{"compound": "KLiMgTe2", "space_group": "P3m1, No. 156", "method": "PET-OMAD-S+D3(BJ) (machine-learned potential)", "formation energy [eV per atom]": -1.00}
{"compound": "LaNaOS", "space_group": "P4/nmm, No. 129", "method": "BLYP", "remark": "doubtful: it includes the strain energy of another functional's geometry", "formation energy [eV per atom]": -2.44}
{"compound": "NaPbCl3", "space_group": "Pm", "method": "r2SCAN meta-GGA", "formation energy [eV per atom]": -1.62}
{"compound": "Pb3SnS4", "space_group": "R-3m, No. 166", "method": "PET-MAD-S 1.6 (machine-learned potential)", "formation energy [eV per atom]": -0.63}
{"compound": "Rb3WS4", "space_group": "I-43m, No. 217", "method": "PET-MAD-S 1.6 (machine-learned potential)", "formation energy [eV per atom]": -1.17}
{"compound": "RuCuAl", "space_group": "Cmcm, No. 63", "method": "HSE06 hybrid DFT", "formation energy [eV per atom]": -0.25}
{"compound": "BaCu3Si", "space_group": "R3m", "method": "r2SCAN meta-GGA", "formation energy [eV per atom]": -0.11}
{"compound": "Hg3BeSe2Te2", "space_group": "Pmm2", "method": "r2SCAN meta-GGA", "formation energy [eV per atom]": -0.28}
{"compound": "Sr2AuZn", "space_group": "Amm2, No. 38", "method": "DFT (PBEsol)", "formation energy [eV per atom]": -0.47}
{"compound": "Pd4Si", "space_group": "Cmmm, No. 65", "method": "DFT-LDA", "remark": "doubtful: it includes the strain energy of another functional's geometry", "formation energy [eV per atom]": -0.46}
{"compound": "HgZn3Se2Te2", "space_group": "Pm, No. 6", "method": "PET-OMat-S (machine-learned potential)", "formation energy [eV per atom]": -0.46}
{"compound": "ordered OsSi0.75Ge0.25", "space_group": "R3, No. 146", "method": "SCAN", "remark": "doubtful: it includes the strain energy of another functional's geometry", "formation energy [eV per atom]": -0.24}
{"compound": "SnPdTe3S", "space_group": "Cm, No. 8", "method": "DFT-LDA", "remark": "doubtful: it includes the strain energy of another functional's geometry", "formation energy [eV per atom]": -0.15}
{"compound": "Li2PtO3", "space_group": "C2/m, No. 12", "method": "TM", "remark": "doubtful: the cell isn't fully relaxed", "formation energy [eV per atom]": -1.43}
{"compound": "Mg3Pd2CuGa3", "space_group": "P-62m, No. 189", "method": "AM05", "formation energy [eV per atom]": -0.45}
{"compound": "SrSnN", "space_group": "P4/nmm, No. 129", "method": "DFT (PBEsol)", "formation energy [eV per atom]": -0.56}